Calculated properties

Compound, Symmetry, Case, Theory, Remark, Result
Au on Nb's site in amorphous Ni60Nb40, -, mean over sites, DFT (r2SCAN), this method missed its lab check; a learned potential made the glass; only 2 sites gave a value; sites were chosen for an easy hop of the host's atom, vacancy-hop activation energy relative to Nb self-diffusion (migration barrier difference minus binding energy) 0.14 eV
"Cl-covered monoclinic HfO₂(-111), 9.2 Cl atoms/nm²", -, "reaction Hf(tfac)2* + Cl* + Htfac(g) → Hf(tfac)3* + HCl(g) (tfac = trifluoroacetylacetonate) at a top Hf atom (originally bonded to 4 O and 3 Cl), surface unit cell of 1.31 nm²", RPBE//r²SCAN+rVV10, not checked against measurements; crowded by its periodic images; includes the strain of a crowded layer; may include a rearrangement of the surface, reaction energy of the ligand uptake step 1.68 eV
reaction Ru(cyclo[C(C(CH3)2)CHCHC(CH3)CHCH])(tmm)* → Ru(tmm)* + cyclo[C(C(CH3)2)CHCHC(CH3)CHCH]* on Ru(0001), -, tmm: trimethylenemethane, harmonic transition-state theory on optB88-vdW//rev-vdW-DF2, "the same calculation in rev-vdW-DF2 missed its lab check on barriers; an adsorbate's ring lies on the surface, and has nearly left its metal", log10 of the forward rate coefficient in s⁻¹ at 200 °C 4.0; log10 of the forward rate coefficient in s⁻¹ at 300 °C 5.4; log10 of the forward rate coefficient in s⁻¹ at 400 °C 6.4
O₃ adsorbed on α-cristobalite SiO₂(101) with 4.9 Cl per nm², -, "intact molecule, surface coverage 0.61 nm^-2", r²SCAN+rVV10, "at best metastable, as a reacted form is lower in r2SCAN+rVV10", shortest non-bonded adsorbate O to surface Cl distance 3.14 Å; largest change in d(O–O) from the free to the adsorbed molecule 0.006 Å
bare β-Ga₂O₃(010), -, "ordered monolayer of the amine C4H11N (R-NH2 → RNH2*, R = butyl), packing density 2.91 molecules/nm², 2 per supercell", r²SCAN+rVV10 on rev-vdW-DF2 geometries, "not checked against measurements; the uncoated surface has a lower, rebuilt form; includes a rearrangement of the surface", grafting energy per molecule from the vapour onto the ungrafted surface (favourable when negative) -2.16 eV
non-crystalline In-Ga oxide of metal composition In:Ga = 1:5, -, "O atom (bonded to 3 Ga at 1.87 to 1.92 Å), undefected host, quenched structure no. 3", r²SCAN with semicore states, such values missed their lab check; a learned potential made the glass, oxygen-17 quadrupolar coupling C_Q 5.39 MHz
adsorbate-free GaAs(110), -, "reaction PH3(g) → PH2* + H* (dissociative adsorption; PH2 goes to the Ga atom and H to the As atom) at two top atoms that face each other across a trough (bare Ga and bare As), surface cell area 1.35 nm²", transition-state theory on rev-vdW-DF2//r²SCAN+rVV10, r2SCAN+rVV10 missed its lab check on barriers, "log₁₀ of the rate of crossing the barrier from the gas, per free site, in s⁻¹, at p = 1 Torr and T = 400 °C 2.4; log₁₀ of the rate of crossing the barrier from the gas, per free site, in s⁻¹, at p = 1 Torr and T = 550 °C 2.4; log₁₀ of the rate of crossing the barrier from the gas, per free site, in s⁻¹, at p = 1 Torr and T = 700 °C 2.4; log10 of the rate constant in s⁻¹ from the adsorbed state at 400 °C 8.2; log10 of the rate constant in s⁻¹ from the adsorbed state at 550 °C 9.0; log10 of the rate constant in s⁻¹ from the adsorbed state at 700 °C 9.5"
InGaZnO₄ (IGZO), -, "oxygen recoil atom, layered Ga/Zn-ordered phase, axes b < a < c, first shell 2 Ga and 2 Zn, N = 182, 0 K, initial velocity along [0.08 1 0.03], 40° from the nearest neighbour bond, O atom 3.2 Å along the track at 0.6 Å impact parameter, one trajectory, recoil energy 17.2 eV", RPBE on r²SCAN geometries, "not checked against measurements; may be off, as a trajectory didn't conserve energy well; may depend on the k-points and the cell's size", trajectory maximum of E_pot − E_pot(perfect crystal) 12.46 eV
cleavage of the Ga–N bond by aqueous HF₂⁻ in the Ga(OH)₂(H₂O)-NHGa(OH)₂(H₂O) cluster model of GaN, -, "3 additional explicit water molecules, 1 M etchant, pathway in which the metal first binds the incoming group", ωB97M-V/SMD//B3LYP-D4, "this method missed its lab check; includes the metal's uptake of water; the metal may hold too few waters; forms with a further bridge, which can be much lower, were left out", "first-intermediate electronic energy (after the metal binds a new group other than water, before bond cleavage) referenced to the reactants at infinite separation -99.9 kJ mol⁻¹; ΔE(TS3, Ga–N cleavage) relative to isolated reactants -67.3 kJ mol⁻¹"
w-aluminum nitride, -, "Ge_Al–V_N complex, charge -3, spin 1/2, about Cs symmetry, nucleus: Al with 3 N at 1.91 to 1.92 Å and 1 Ge at 2.37 Å, 2.37 Å from the atom with the most spin", hybrid DFT (HSE06), -, ²⁷Al C_Q -4.73 MHz; EFG asymmetry parameter η 0.34; net spin within the atom's Voronoi cell 0.029 electrons; integrated s spin density inside the atomic PAW sphere -0.002 electrons; integrated p spin density inside the atomic PAW sphere -0.001 electrons; d-projected spin magnetization within the atom's PAW sphere 0.004 electrons
interstitial H near the interfaces of Hf₀.₅Zr₀.₅O₂ over SiO₂ on Si(001), -, "interface 2 (first one between SiO₂ and Hf₀.₅Zr₀.₅O₂), 1.7 Å into a-SiO₂, bonded to 1 O (charge +1) or 2 Hf (charge -1)", hybrid DFT (HSE06), one site in one model; one charge is only metastable; its depth differs with its charge; this method missed its lab check, "ε(0/-1) − E_VBM, Si -1.73 eV; E_c − E(0/-1), Si 2.86 eV; (0/-1) charge transition level above the VBM of amorphous SiO₂ 1.88 eV; E_CBM(a-SiO₂) − ε(0/-1) 5.60 eV; (0/-1) charge transition level above the VBM of amorphous Hf₀.₅Zr₀.₅O₂ 1.37 eV; E_CBM(a-Hf₀.₅Zr₀.₅O₂) − ε(0/-1) 3.94 eV"
"Zr–O bond scission in Zr(OH)₃-OZr(OH)₃, a molecular model of ZrO₂, via acidic hydrolysis with H₃O⁺ in water", -, "+1 explicit H2O, [etchant] = 1 M, hydrolytic route", ωB97M-V/C-PCM//B3LYP-D4, "this method missed its lab check; the change with temperature is unreliable; a structure keeps a stray imaginary mode; the metal has fewer neighbors than in many solids, so may react far more easily than its film; the metal may hold too few waters; with so few waters the barrier may be far off; ωB97M-V's barriers on metals are below measured ones; forms with a further bridge, which can be much lower, were left out", decadic logarithm of the Eyring–Polanyi rate per bond in s⁻¹ at 80 °C with etchant at 1 mol dm⁻³ 1.7; decadic logarithm of the Eyring–Polanyi rate per bond in s⁻¹ at 160 °C with etchant at 1 mol dm⁻³ 3.7
ferroelectric lithium tantalate, "R3c, no. 161", point defect Ag_Li, r²SCAN with HSE06 band edges, less sure for a partly filled d or f shell; a charge may not be stable; the host's gap is unsure, E(4+/3+) - E_VBM 0.99 eV; E_CBM - E(4+/3+) 4.45 eV; E(3+/2+) - E_VBM 1.16 eV; E_CBM - E(3+/2+) 4.28 eV; E(2+/+) - E_VBM 1.77 eV; E_CBM - E(2+/+) 3.67 eV
clean (110) surface of molybdenum, -, "band of the rock of CH3 bonded to C (mixed with the bend of CH bonded to two C and three Mo; bend of CH bonded to two C, Mo and Pt; one mode per cell) at the reacting site after the step Pt(MeCp)Me3 → Pt(MeCp)Me2* + Me*, 1.1 nm² supercell", r²SCAN+rVV10, "not checked against measurements; other bonds also changed, which the equation doesn't show; the product may have lower forms", IR intensity per cell from the dynamic dipole normal to the surface 0.0 km/mol
perovskite cell of 8 BaTiO₃ units with co-substitution of 1 Ba by Y and 1 Ti by Al, -, "SG Cm, 1 SQS, stress = 0, pseudocubic a ≤ b ≤ c", DFT-PBEsol, not checked against measurements, a-axis lattice constant 3.934 Å; b-axis lattice constant 3.934 Å; c lattice parameter 4.007 Å; unit-cell volume per formula unit (V/Z) 62.01 Å³; average inter-octahedral bond angle at the shared anions 173.1 °; maximum deviation from 90° of the angles between lattice vectors 0.2 °
4H-silicon carbide, -, "Si_C–Hᵢ complex, cubic-like C lattice site (k), N↑ − N↓ = 0 at charge +1 and 1 at charge 0 (moments in μB), local-minimum but not lowest-energy structure at charge 0", DD-r²SCAN + one-dimensional multiphonon theory with HSE06 coupling, "one charge is never the lowest (negative U); such values missed their lab check badly, and real capture can be far faster", "direct NMP electron capture cross section, 300 K, charge state +1 3.7e-15 cm²"
"amorphous mixed oxide of indium, gallium and zinc in the atomic proportions 3:2:1", -, "O atom (neighbours Ga at 1.83 Å (which has 4 O), In at 2.10 Å (6 O), In at 2.13 Å (6 O); 2.52 Å from the defect) at interstitial H (charge -1; as H on metal; nearest metals Ga at 1.7 Å, Zn at 1.7 Å, Ga at 2.4 Å, In at 2.9 Å and In at 2.9 Å)", LAK on r²SCAN geometries, such values missed their lab check; a learned potential made the glass; usually not the lowest form at this charge, oxygen-17 quadrupolar coupling C_Q 4.52 MHz; EFG asymmetry parameter η 0.79
Fe_Ga substitutional defect at the 180° DW on (21-30) in wz-GaN, -, "stepped IDB* (a kink each 2½ cells), propagating through movement of those kinks, net defect charge 0, one defect in each 87 Å² of wall", r²SCAN on r²SCAN+rVV10 geometries, not checked against measurements, "trapping energy of the defect at the domain wall, positive if attractive 0.079 eV; magnitude of the defect energy difference between the two domains 0.000 eV"
SiCl₄ adsorbate on the NiSi(111) slab with mixed Ni–Si termination and a pre-existing adlayer of 1.7 CH₂CHCH₂ units per nm², -, 1.16 nm² surface supercell, rev-vdW-DF2, -, intra-adsorbate Cl–Si bond length 2.04 Å
rutile tin dioxide, -, "Nb_Sn–Zn_Sn complex, charge +1, spin 1, about C1 symmetry, nucleus: Zn with 4 O at 1.93 to 2.22 Å, part of the defect, 2.32 Å from the atom with the most spin", DD-PBE0 on HSE06 geometries, the isotropic part lacks core polarization, a_iso(⁶⁷Zn) -6.86 MHz; ⁶⁷Zn anisotropic hyperfine constant b (A∥ = a + 2b) 0.36 MHz
"amorphous mixed oxide of indium, gallium and zinc in the atomic proportions 2:3:1", -, "O atom (bonded to 2 In and 1 Zn; 3.23 Å from the defect) at an O vacancy holding one H (charge +1; as H on metal; the missing O was bonded to 2 Ga and 1 Zn; nearest metals Ga at 1.7 Å, Ga at 1.7 Å, Zn at 2.6 Å, Ga at 3.5 Å and Zn at 3.5 Å)", DFT (r2SCAN), such values missed their lab check; a learned potential made the glass; includes a lasting rearrangement of the glass, oxygen-17 quadrupolar coupling C_Q 5.28 MHz; EFG asymmetry parameter η 0.62
Ir(001)/P4mm-PbZr₀.₅Ti₀.₅O₃(001)/Ir(001) junction in short circuit, -, "17 cation planes thick, ending in PbO, ordered alloy, fcc Ir strained to fit the film, abrupt single-domain model, at the interface that the polarization points away from", r²SCAN+rVV10, not checked against measurements, interfacial separation (outermost film cations to first electrode plane) 2.61 Å; buckling of the interfacial electrode plane 0.19 Å; Q_Bader/A of the electrode's nearer half 1.27 e/nm²; mean Bader charge on the outermost oxygen atoms of the film -1.08 e; greatest out-of-plane protrusion of the film's O atoms past its interfacial cation layer 0.63 Å
RuF₅ adsorption on the Ru/Si-terminated CsCl-type RuSi(110) surface bearing 6.2 Cl per nm², -, 0.97 nm² surface supercell, RPBE//rev-vdW-DF2, the same calculation in rev-vdW-DF2 missed its lab check on clean surfaces; the surface itself rearranges; an adsorbed state may be short-lived; the search may have missed a lower arrangement of the layer, "E_ad (negative = bound) -0.67 eV; E_ads − E_ads(clean surface), positive if weaker 2.49 eV"
interstitial C at the asymmetric 52.2° grain boundary (3 -4 0)/(2 -11 10) (Σ75) in fcc Ir, -, "site ranked 113 of 160 from the most stable by a learned potential, 0.9 solute atoms per nm²", DFT (r2SCAN), -, nearest-neighbor C-Ir distance (shortest) 1.90 Å; Q_Bader of solute C -0.46 e; Voronoi cell volume of the C solute 10.1 Å³